* amorphous Ga-Zn oxide (Ga:Zn = 1:5), O atom (bonded to 1 Ga and 3 Zn; 3.37 Å from the defect) at interstitial H (charge +1; as a hydroxyl; nearest metals Zn at 2.3 Å, Zn at 2.4 Å, Zn at 2.5 Å, Zn at 2.7 Å and Zn at 2.7 Å): r²SCAN (remark: not checked against measurements; a learned potential made the glass; includes a lasting rearrangement of the glass; without the cell's charged background, about 0.2 eV higher per unit of positive charge; with the core hole its sign may differ) O 1s BE shift (initial state only) vs. mean O BE of the defect-free film 0.77 eV, defect-induced initial-state shift in the O 1s binding energy of the same atom 0.12 eV
* Si$_{0.5}$Ge$_{0.5}$(100)-(2×1) with its dimer atoms each bearing one H, etch step (*Ge)2GeF2 + HF(g) → (*Ge)GeF3 + *GeH (HF breaking the Ge-Ge back bond; once the site has reacted with 1 HF), simulation cell with a 1.22 nm² cross-section parallel to the surface: r²SCAN+rVV10 (remark: not checked against measurements; one random arrangement of the alloy) reactant adsorption energy before reaction (negative means binding) -0.47 eV, ΔE$_{rxn}$ (separated reactants → product) -0.16 eV
* gaseous InMe2(NH2)⁺, doublet, cation of: amidodimethylindium: ωB97X-D3(BJ) In–C interatomic distance (central atom to ligand) 2.093 angstrom, distance between the indium and nitrogen atoms 2.397 angstrom, angle C-In-C 163 degrees, θ_C-In-N 98 degrees
* the reaction Mo(N(CH3)2)4* → Mo(CH3NCH2)(N(CH3)2)3* + H* on Mo(110) precovered with 9.1 C per nm², 1.75 nm² cell: rev-vdW-DF2 (remark: this method missed its lab check on clean surfaces' barriers; the surface itself rearranges; the layer rearranges into a lower form than its reference; the layer has a lower arrangement that the search missed; counts from the reactant's rearranged layer; may include a further rebuilding of the surface) E$_{TS}$ − E(separately adsorbed products) 1.46 eV
* HCl on amorphous SiO$_2$ bearing 4.1 nm⁻² F, coverage 0.69 × 10¹⁴ cm⁻², molecular state: r²SCAN+rVV10 (remark: not checked against measurements; one small patch, and a learned potential made the glass; the surface is metastable, as it has a lower form) energy of adsorption, negative when adsorption is favorable -0.28 eV
* wurtzite GaN (P6$_3$mc, No. 186), missing N atom (v$_\text{N}$), total magnetic moment 0 μB for q = +1 and 1 μB for q = 0: HSE (remark: such energies were too low in their lab check) vertical absorption energy for exciting an electron from the defect at charge 0 to the conduction band 0.90 eV, vertical emission energy for radiative capture of a hole by the defect in charge state 0 2.31 eV
* 4H-SiC, C-N pair (C$_\text{i}$–N$_\text{i}$), 4H polytype, charge 0, spin 1/2, about C1 symmetry, nucleus: Si with 4 C at 1.85 to 1.91 Å, 2.44 Å from the atom with the most spin, mean of 2 alike: HSE (remark: this charge is never the stable one) local spin population from Voronoi analysis 0.032 electrons, integrated s spin density inside the atomic PAW sphere 0.005 electrons, atomic p spin population ρ$_p$ (PAW sphere) 0.007 electrons, integrated d spin density inside the atomic PAW sphere 0.009 electrons
* electron-impact cracking of SbS$_2$ gas to SbS⁺ + S + 2e⁻: ωB97M-V//ωB97X-D3(BJ) (remark: not checked against measurements) thermodynamic threshold (T = 0 K) 10.08 eV
* clean Cu(111) vs. amorphous SiO$_2$ with 4.1 OH/nm², initial uptake of MoCl5 after the inhibitor trimethoxy(propyl)silane (100 Pa; a full layer wherever it stays), at 10 Pa precursor: transition-state theory on optB88-vdW//r²SCAN+rVV10 (no better than guessing on published processes) (remark: r2SCAN+rVV10 missed its lab check on sticking probabilities; first steps on ideal surfaces, not a film's selectivity; one patch of a glass that a learned potential made; the slab has a lower form; this approach missed its lab check on selectivity; uptake on Cu(111) may be too high; uptake on SiO2 may be too low) log10 of the Cu(111)/SiO$_2$ uptake rate ratio at 250 °C 21.3, log10 of the Cu(111)/SiO$_2$ uptake rate ratio at 400 °C 17.6, log10 of the Cu(111)/SiO$_2$ uptake rate ratio at 550 °C 0.3
* aqueous species CrF$_3$(OH)(H$_2$O)$_2$⁻, six-coordinate octahedral, total spin 3/2: ωB97M-V/SMD//B3LYP-D4 with no outer waters lowest Cr–F Wiberg bond index 0.42, highest chromium–fluorine Wiberg bond order 0.47, Cr-OH bond order (Wiberg) 0.58, minimum chromium–water Wiberg bond index 0.21, largest Wiberg index between chromium and any aqua ligand 0.23
* bare NiSi (010) substrate (Pnma axes, b < a, c), Cl atom (in Cl2Ga; bonded to Ga, and to Ni of the surface) of reacted GaCl3 (split into Cl2Ga (on Ni and Si) and Cl (on Si)), adsorbate coverage of 0.89 per nm²: r²SCAN ΔSCF on r²SCAN+rVV10 geometries (remark: its lab check passed, but had no case like this; the thin slab distorts; the surface is metastable, as it has a lower form; other products may be lower) Cl 2p3/2 XPS peak position on a Fermi-referenced binding-energy scale calibrated with one measured line 197.98 eV
* TiNF$_3$/TiN(100) with mixed N/Ti termination: r²SCAN+rVV10//rev-vdW-DF2 (remark: the same calculation in rev-vdW-DF2 missed its lab check) ΔE$_f$ [Ti(s), HF(g), NH$_3$(g), H$_2$(g) reference] -7.46 eV
* Mo$_3$Si (Pm-3n, No. 223), Co incorporated on the Mo sublattice (Co$_\text{Mo}$): RPBE (remark: it's magnetic in only some functionals) local magnetic moment of the Co defect atom, positive when parallel to the cell's total moment 0.00 Bohr magnetons
* Si(100)-(2×1), with one F on each dimer atom, etch step (*Si)2(*SiF)SiF + HF(g) → (*Si)(*SiF)SiF2 + *SiH (HF breaking the Si-Si back bond; doped with As; As in place of a subsurface Si, two bonds from the site), 1.18 nm² cell: r²SCAN+rVV10 (remark: this method missed its lab check on barriers; a state is metallic, and so sensitive to the k-mesh; for very heavy doping, and the dopant's effect is uncertain by about 0.1 eV) activation energy from the adsorbed state 1.62 eV, TS energy relative to isolated reactants 1.17 eV, ΔE‡_rev 1.93 eV
* the gas-phase dissociative ionization e⁻ + ZnHBr → ZnH + Br⁺ + 2 e⁻: r²SCAN-D4//ωB97X-D3(BJ) (remark: not checked against measurements) thermodynamic threshold (T = 0 K) 15.88 eV
* free-standing (110) slab of polar orthorhombic (Pca21) Hf$_{0.5}$Zr$_{0.5}$O$_2$ with 10 cation layers, polar axis: c, ordering: alternate Hf and Zr planes, adsorbates: none: r²SCAN+rVV10 (remark: not checked against measurements) σ$_{surf}$ along the 5.06 Å cell vector (tension-positive convention) -2.57 N/m, in-plane surface stress normal to the 5.06 Å lattice vector (positive = tensile) 0.75 N/m, absolute shear surface stress along the 5.06 Å lattice vector 0.02 N/m
* Y_Hf–V_O pair at the 180° (100) DW in polar o-phase HfO$_2$ (Pca2_1), with the tetragonal pattern reversed and the polar layers in register, charge +1, defect at (0, 0, 0) and (0.25, -0.25, -0.25) of the non-polar parent's cell, 3-fold O site, one defect per 51 Å² of wall: r²SCAN+rVV10 (remark: not checked against measurements; the defect changes its form as the wall passes; a layer can be half reversed, so the wall's places are only nominal; the wall slides freely from some places; the wall is held partway through a step, so it depends on the defects' spacing; uncorrected for its images' field, which can attract the wall) domain-wall binding energy of the defect (positive = bound) 0.961 eV
* MnP-type RhSi: r²SCAN (remark: not checked against measurements) areal ballistic conductance for transport normal to the (111) plane 0.325 ×10¹⁵ S/m², direction-averaged specific Sharvin conductance 0.263 ×10¹⁵ S/m²
* adsorbed atomic aluminum on Al-terminated NiAl(100), 1.0 nm² of surface per periodic cell: optB88-vdW//rev-vdW-DF2 (remark: not checked against measurements; lies above a mixture of thinner and denser layers in rev-vdW-DF2) adlayer formation energy per adsorbate at 10.0/nm², with bulk Al as the reference state -0.19 eV
* [Ba(H$_2$PO$_4$)(H$_2$O)$_8$]⁺ in aqueous solution, tricapped trigonal prismatic, singlet, ligand bound by 1 phosphoryl O, protonated at phosphoryl O ×2; ligand, in any protonation state: phosphate: ωB97M-V/SMD//B3LYP-D4 with no outer waters Ba partial atomic charge (IAO) 1.82 e, H$_2$PO$_4$ ligand group charge from intrinsic atomic orbital analysis -0.82 e, mean net charge per inner-sphere water molecule in the intrinsic atomic orbital basis 0.00 e, IAO partial charge of the most positively charged hydrogen atom 0.434 e
* monoclinic HfO$_2$ (P2$_1$/c, No. 14), S incorporated on the O sublattice (S$_\text{O}$), 3-coordinate O site, mean O–Hf bond length 2.08 Å, spin-only moments 0 μB (charge +6) and 1 μB (charge +5), charge +5 in a higher-lying local minimum: DD-r²SCAN (remark: it has rearranged away from the named sites; the same atoms are lower as another defect; one charge is never the lowest (negative U); an unsure charge correction) mass-weighted lattice relaxation ΔQ between the +6 and +5 charge states 4.00 amu^½ Å, maximum atomic displacement between charge states +6 and +5 0.40 angstrom
* gas-phase VOCl$_3$ + BH$_3$ → VH(BH$_2$O)Cl$_3$ addition intermediate, singlet, with both the reactant and the product bonds: ωB97X-D3(BJ) B–H distance (bond broken in the reaction) 1.29 angstrom, B-H MBO (bond broken on reaction) 0.56, vanadium–hydrogen distance for the bond that the reaction forms 1.87 angstrom, Mayer bond index of the V-H bond that the reaction creates 0.38, boron–oxygen distance for the bond that the reaction forms 1.55 angstrom, Mayer bond index of the B-O bond that the reaction creates 0.65
* Ir(111), with a quarter layer of O in fcc hollows (2×2), surface O atom (bonded to 3 Ir, and to Ga of the adsorbate; level with the adsorbate-free surface's top heavy atom) beside intact adsorbed GaEt3, coverage 0.98 per nm²: PBEsol ΔSCF on r²SCAN+rVV10 geometries (remark: its lab check passed, but had no case like this; at best metastable, as a reacted form is lower) O 1s XPS peak position on a Fermi-referenced binding-energy scale calibrated with one measured line 530.86 eV
* the gas-phase reaction HfCl3(NiPr2) → HfCl3(NHiPr) + propene: PBE0-D3(BJ) (remark: not checked against measurements) ΔH_298K for the reaction 85.6 kJ/mol, ΔS(298 K, 1 bar) for the reaction 197 J/(mol K)